## rhombohedral yttrium oxide fluoride, interstitial molybdenum (Moᵢ)
r2SCAN meta-GGA results
remark: this charge state isn't settled
nearest-neighbor Mo-O distance (charge state +6): 1.92 angstrom
nearest-neighbor Mo-O distance (charge state +5): 1.90 angstrom
nearest-neighbor Mo-O distance (charge state +4): 2.06 angstrom
nearest-neighbor Mo-O distance (charge state +3): 2.19 angstrom
nearest-neighbor Mo-O distance (charge state +2): 2.24 angstrom
nearest-neighbor Mo-O distance (charge state +1): 2.25 angstrom

## tetragonal lead(II) titanate, molybdenum substituting for lead (MoPb)
DD-RSH-CAM results
remark: this charge state isn't settled
nearest-neighbor Mo-O distance (charge state +4): 1.64 angstrom
distance of the Mo atom from the lattice site, charge +4: 0.88 angstrom
nearest-neighbor Mo-O distance (charge state +3): 1.64 angstrom
distance of the Mo atom from the lattice site, charge +3: 0.79 angstrom
nearest-neighbor Mo-O distance (charge state +2): 1.95 angstrom
distance of the Mo atom from the lattice site, charge +2: 0.53 angstrom

## tetragonal barium metatitanate, molybdenum substituting for barium (MoBa)
r2SCAN meta-GGA results
remark: the perfect host is probably unstable at 0 K
nearest-neighbor Mo-O distance (charge state +4): 1.65 angstrom
distance of the Mo atom from the lattice site, charge +4: 1.16 angstrom
nearest-neighbor Mo-O distance (charge state +3): 1.65 angstrom
distance of the Mo atom from the lattice site, charge +3: 1.09 angstrom
nearest-neighbor Mo-O distance (charge state +2): 1.98 angstrom
distance of the Mo atom from the lattice site, charge +2: 0.95 angstrom

## rutile GeO2 (P42/mnm), Mo on Ge's site
r2SCAN meta-GGA results
nearest-neighbor Mo-O distance (charge state +2): 1.89 angstrom
distance of the Mo atom from the lattice site, charge +2: 0.00 angstrom
nearest-neighbor Mo-O distance (charge state +1): 1.93 angstrom
distance of the Mo atom from the lattice site, charge +1: 0.00 angstrom
nearest-neighbor Mo-O distance (charge state 0): 1.97 angstrom
distance of the Mo atom from the lattice site, charge 0: 0.00 angstrom

## YAG (Y3Al5O12) (Ia-3d), interstitial Mo
DD-RSH-CAM results
nearest-neighbor Mo-O distance (charge state +6): 1.75 angstrom
nearest-neighbor Mo-O distance (charge state +5): 1.75 angstrom
nearest-neighbor Mo-O distance (charge state +4): 1.86 angstrom
nearest-neighbor Mo-O distance (charge state +3): 2.00 angstrom
nearest-neighbor Mo-O distance (charge state +2): 2.00 angstrom
nearest-neighbor Mo-O distance (charge state +1): 2.10 angstrom

## cubic strontium titanium trioxide, molybdenum substituting for titanium (MoTi)
DD-RSH-CAM results
remark: this charge state isn't settled
nearest-neighbor Mo-O distance (charge state -4): 2.04 angstrom
distance of the Mo atom from the lattice site, charge -4: 0.01 angstrom

## ZrO₂ (zirconium(IV) oxide) (No. 29), molybdenum substituting for zirconium (MoZr)
DD-RSH-CAM results
nearest-neighbor Mo-O distance (charge state -1): 2.06 angstrom
distance of the Mo atom from the lattice site, charge -1: 0.26 angstrom
nearest-neighbor Mo-O distance (charge state -2): 2.08 angstrom
distance of the Mo atom from the lattice site, charge -2: 0.44 angstrom
nearest-neighbor Mo-O distance (charge state -4): 2.10 angstrom
distance of the Mo atom from the lattice site, charge -4: 0.75 angstrom

## α-Al2O3 (R-3c), Mo on Al's site
HSE06 hybrid DFT results
nearest-neighbor Mo-O distance (charge state 0): 2.03 angstrom
distance of the Mo atom from the lattice site, charge 0: 0.01 angstrom
nearest-neighbor Mo-O distance (charge state -1): 2.09 angstrom
distance of the Mo atom from the lattice site, charge -1: 0.09 angstrom
nearest-neighbor Mo-O distance (charge state -2): 2.11 angstrom
distance of the Mo atom from the lattice site, charge -2: 0.05 angstrom

## wurtzite BeO (P63mc), Mo on Be's site
r2SCAN meta-GGA results
nearest-neighbor Mo-O distance (charge state +4): 1.77 angstrom
distance of the Mo atom from the lattice site, charge +4: 0.23 angstrom
nearest-neighbor Mo-O distance (charge state +3): 1.76 angstrom
distance of the Mo atom from the lattice site, charge +3: 0.27 angstrom
nearest-neighbor Mo-O distance (charge state +2): 1.86 angstrom
distance of the Mo atom from the lattice site, charge +2: 0.25 angstrom

## α-tin(II) oxide, interstitial molybdenum (Moᵢ)
r2SCAN+rVV10 results
remark: this charge state isn't settled
nearest-neighbor Mo-O distance (charge state +1): 2.05 angstrom

## Pb₂ZrTiO₆ (lead zirconate titanate 50/50) (No. 160), molybdenum substituting for zirconium (MoZr)
HSE06 hybrid DFT results
nearest-neighbor Mo-O distance (charge state -1): 2.07 angstrom
distance of the Mo atom from the lattice site, charge -1: 0.13 angstrom
nearest-neighbor Mo-O distance (charge state -3): 2.05 angstrom
distance of the Mo atom from the lattice site, charge -3: 0.13 angstrom

## magnesium aluminium oxide spinel (No. 227), molybdenum substituting for aluminum (MoAl)
DD-RSH-CAM results
nearest-neighbor Mo-O distance (charge state +3): 1.88 angstrom
distance of the Mo atom from the lattice site, charge +3: 0.00 angstrom
nearest-neighbor Mo-O distance (charge state +2): 1.88 angstrom
distance of the Mo atom from the lattice site, charge +2: 0.00 angstrom
nearest-neighbor Mo-O distance (charge state +1): 2.00 angstrom
distance of the Mo atom from the lattice site, charge +1: 0.00 angstrom

## rutile SnO2 (P42/mnm), Mo on Sn's site
DD-RSH-CAM results
nearest-neighbor Mo-O distance (charge state +2): 1.89 angstrom
distance of the Mo atom from the lattice site, charge +2: 0.00 angstrom
nearest-neighbor Mo-O distance (charge state +1): 1.94 angstrom
distance of the Mo atom from the lattice site, charge +1: 0.00 angstrom
nearest-neighbor Mo-O distance (charge state 0): 2.01 angstrom
distance of the Mo atom from the lattice site, charge 0: 0.00 angstrom

## α-gallium sesquioxide (No. 167), interstitial molybdenum (Moᵢ)
r2SCAN meta-GGA results
remark: the guest may have taken a host atom's site
nearest-neighbor Mo-O distance (charge state +6): 1.76 angstrom
nearest-neighbor Mo-O distance (charge state +5): 1.81 angstrom
nearest-neighbor Mo-O distance (charge state +4): 1.90 angstrom
nearest-neighbor Mo-O distance (charge state +3): 2.04 angstrom

## A-lanthanum sesquioxide, molybdenum substituting for lanthanum (MoLa)
HSE06 hybrid DFT results
nearest-neighbor Mo-O distance (charge state +4): 1.77 angstrom
distance of the Mo atom from the lattice site, charge +4: 0.46 angstrom
nearest-neighbor Mo-O distance (charge state +3): 1.77 angstrom
distance of the Mo atom from the lattice site, charge +3: 0.44 angstrom
nearest-neighbor Mo-O distance (charge state +2): 1.77 angstrom
distance of the Mo atom from the lattice site, charge +2: 0.40 angstrom

## HfSiO₄ (hafnium(IV) silicate) (No. 141), interstitial molybdenum (Moᵢ)
HSE06 hybrid DFT results
nearest-neighbor Mo-O distance (charge state +6): 1.73 angstrom
nearest-neighbor Mo-O distance (charge state +5): 1.73 angstrom
nearest-neighbor Mo-O distance (charge state +3): 2.02 angstrom
nearest-neighbor Mo-O distance (charge state +2): 2.08 angstrom
nearest-neighbor Mo-O distance (charge state +1): 2.14 angstrom
nearest-neighbor Mo-O distance (charge state 0): 2.16 angstrom

## Si₂ON₂ (disilicon dinitride oxide) (No. 36), molybdenum substituting for silicon (MoSi)
r2SCAN meta-GGA results
nearest-neighbor Mo-O distance (charge state -3): 1.73 angstrom
distance of the Mo atom from the lattice site, charge -3: 0.82 angstrom

## Cu2O (Pn-3m), Mo on Cu's site
DD-RSH-CAM results
remark: this charge state isn't settled
nearest-neighbor Mo-O distance (charge state +3): 2.04 angstrom
distance of the Mo atom from the lattice site, charge +3: 0.06 angstrom
nearest-neighbor Mo-O distance (charge state 0): 1.81 angstrom
distance of the Mo atom from the lattice site, charge 0: 0.26 angstrom

## monoclinic hafnium(IV) oxide (No. 14), interstitial molybdenum (Moᵢ)
HSE06 hybrid DFT results
nearest-neighbor Mo-O distance (charge state 0): 2.11 angstrom

## cubic yttrium sesquioxide (No. 206), interstitial molybdenum (Moᵢ)
DD-RSH-CAM results
nearest-neighbor Mo-O distance (charge state +6): 1.87 angstrom
nearest-neighbor Mo-O distance (charge state +5): 1.86 angstrom
nearest-neighbor Mo-O distance (charge state +4): 1.99 angstrom
nearest-neighbor Mo-O distance (charge state +3): 2.11 angstrom
nearest-neighbor Mo-O distance (charge state +2): 2.16 angstrom
nearest-neighbor Mo-O distance (charge state +1): 2.25 angstrom